Calculated properties

Within r²SCAN, a Ga atom (bonded to 4 O; 3.21 Å from the defect) at an O vacancy holding one H (charge -1; as H on metal; the missing O was bonded to 2 Ga and 1 Zn; nearest metals Ga at 2.0 Å, Ga at 2.2 Å, In at 2.6 Å, Zn at 2.6 Å and Ga at 3.3 Å) in amorphous InGaZnO4 of low density (5.24 g/cm³) (remark: not checked against measurements; a learned potential made the glass; it may ionize in a larger cell; metals trap two of the electrons, and in HSE06 such forms are almost never as stable as charge +1; without the cell's charged background, about 0.2 eV higher per unit of positive charge; with the core hole its sign may differ) is found to have an initial-state Ga 1s core-level shift (CLS) from the mean Ga binding energy in the defect-free film of 0.03 eV and an initial-state ΔBE(Ga 1s) vs. the same atom without the defect of 0.20 eV.

Within r²SCAN, a Ga atom (bonded to 5 O; 3.84 Å from the defect) at an O vacancy holding two H (charge +2; as one H on metal and a hydroxyl; the missing O was bonded to 3 Ga; nearest metals Ga at 1.6 Å, Ga at 2.0 Å, Ga at 2.3 Å, Zn at 3.1 Å and Ga at 3.2 Å) in amorphous gallium zinc oxide with an atomic Ga:Zn ratio of 2:1 (remark: not checked against measurements; a learned potential made the glass; without the cell's charged background, about 0.2 eV higher per unit of positive charge; with the core hole its sign may differ) is found to have an initial-state Ga 1s core-level shift (CLS) from the mean Ga binding energy in the defect-free film of 0.37 eV and an initial-state ΔBE(Ga 1s) vs. the same atom without the defect of 0.43 eV.

Within r²SCAN, a Ga atom (bonded to 5 O; 3.50 Å from the defect) at interstitial H (charge +1; as a hydroxyl; nearest metals Ga at 2.5 Å, Ga at 2.7 Å, Ga at 2.8 Å, Ga at 2.8 Å and Ga at 2.8 Å) in amorphous Ga2O3 (remark: not checked against measurements; a learned potential made the glass; without the cell's charged background, about 0.2 eV higher per unit of positive charge; with the core hole its sign may differ) is found to have an initial-state Ga 1s core-level shift (CLS) from the mean Ga binding energy in the defect-free film of -0.39 eV and an initial-state ΔBE(Ga 1s) vs. the same atom without the defect of 0.15 eV.

Within r²SCAN, a Ga atom (bonded to 4 O; 2.73 Å from the defect) at interstitial H (charge +1; as a hydroxyl; nearest metals Ga at 2.4 Å, Ga at 2.5 Å, Ga at 2.5 Å, Ga at 2.7 Å and In at 3.2 Å) in amorphous multicomponent oxide with In, Ga and Zn cations in a mole ratio of 1:3:2 (remark: not checked against measurements; a learned potential made the glass; without the cell's charged background, about 0.2 eV higher per unit of positive charge; with the core hole its sign may differ) is found to have an initial-state Ga 1s core-level shift (CLS) from the mean Ga binding energy in the defect-free film of 0.12 eV and an initial-state ΔBE(Ga 1s) vs. the same atom without the defect of 0.11 eV.

A Ga atom (bonded to 6 O; 3.86 Å from the defect) at interstitial H (charge -1; as H on metal; nearest metals Zn at 1.6 Å, In at 1.9 Å, Ga at 2.8 Å, In at 2.9 Å and In at 2.9 Å) in amorphous multicomponent oxide with In, Ga and Zn cations in a mole ratio of 1:2:1 was studied in r²SCAN (remark: not checked against measurements; a learned potential made the glass; usually not the lowest form at this charge; without the cell's charged background, about 0.2 eV higher per unit of positive charge; with the core hole its sign may differ), where its initial-state Ga 1s core-level shift (CLS) from the mean Ga binding energy in the defect-free film equals -0.59 eV and its initial-state ΔBE(Ga 1s) vs. the same atom without the defect equals -0.09 eV.

A Ga atom (neighbours O at 1.84, 1.85 and 1.85 Å; H at 1.54 Å; nearest metal Zn at 2.90 Å; 1.54 Å from the defect) at an O vacancy holding one H (charge -1; as H on metal; the missing O was bonded to 1 In and 2 Ga; nearest metals Ga at 1.5 Å, In at 1.6 Å, Ga at 2.3 Å, Ga at 3.3 Å and Zn at 3.6 Å) in amorphous multicomponent oxide with In, Ga and Zn cations in a mole ratio of 1:4:1 was studied in r²SCAN (remark: not checked against measurements; a learned potential made the glass; metals trap two of the electrons, and in HSE06 such forms are almost never as stable as charge +1; without the cell's charged background, about 0.2 eV higher per unit of positive charge; with the core hole its sign may differ), where its initial-state Ga 1s core-level shift (CLS) from the mean Ga binding energy in the defect-free film equals -0.15 eV and its initial-state ΔBE(Ga 1s) vs. the same atom without the defect equals -0.16 eV.

Within r²SCAN, a Ga atom (neighbours O at 1.88, 1.91, 1.97, 2.00 and 2.15 Å; nearest metal Zn at 2.89 Å) in amorphous multicomponent oxide with In, Ga and Zn cations in a mole ratio of 1:1:2 (defect-free quenched configuration #3) (remark: not checked against measurements; a learned potential made the glass) is found to have an initial-state Ga 1s core-level shift (CLS) from the mean Ga binding energy in the defect-free film of 0.45 eV.

A Ga atom (bonded to 4 O and 1 H; to 5 O without the defect; 1.75 Å from the defect) at an O vacancy holding one H (charge +1; as H on metal; the missing O was bonded to 3 Ga; nearest metals Ga at 1.8 Å, Ga at 1.8 Å, Ga at 2.2 Å, Ga at 3.5 Å and Ga at 3.9 Å) in amorphous indium gallium oxide with an atomic In:Ga ratio of 1:5 was studied in r²SCAN (remark: not checked against measurements; a learned potential made the glass; without the cell's charged background, about 0.2 eV higher per unit of positive charge; with the core hole its sign may differ), where its initial-state Ga 1s core-level shift (CLS) from the mean Ga binding energy in the defect-free film equals 0.43 eV and its initial-state ΔBE(Ga 1s) vs. the same atom without the defect equals 0.80 eV.